| crystal | method | remark | harmonic heat capacity (500 K) [J/(g K)] | harmonic heat capacity (600 K) [J/(g K)] |
|---|---|---|---|---|
| amorphous Al0.5Si0.5O1.29N0.3 | r2SCAN+rVV10 | a learned potential made the glass | 0.989 | 1.05 |